ωB97X-D3(BJ) run on addition MoO2F2(g) + Si2H6(g) → MoO(SiH3O)(SiH3)F2(g) finished: Si-Si distance (broken bond, in the product) = 3.58 Å, Si-Si Mayer bond order (broken bond, in the product) = 0.00, Mo-Si distance (new bond in the product) = 2.54 Å, Mo-Si Mayer bond order (new bond in the product) = 0.94, Si-O distance (new bond in the product) = 1.66 Å, Si-O Mayer bond order (new bond in the product) = 0.96
transition-state theory on RPBE//r²SCAN+rVV10 run on amorphous SiO2 with 4.1 × 10¹⁴ Si-CH3 groups/cm², etch step (*O)3Si(CH3) + H2O(g) → (*O)2Si(CH3)(OH) + *OH (H2O breaking the Si-O back bond), Si site with initial Si-O bond lengths of 1.62, 1.64 and 1.67 Å and Si-C of 1.85 Å, cleavage of the 1.62 Å bond, 1.45 nm² surface cell (remark: r2SCAN+rVV10 missed its lab check on barriers; may include the release of crowding strain; one patch of a glass that a learned potential made; one site of one small amorphous model) finished: log10 of the rate of crossing the barrier in s⁻¹ (from the gas at 1 Torr, per free site, 25 °C) = -23.5, log10 of the rate of crossing the barrier in s⁻¹ (from the gas at 1 Torr, per free site, 250 °C) = -12.5, log10 of the rate of crossing the barrier in s⁻¹ (from the gas at 1 Torr, per free site, 600 °C) = -6.6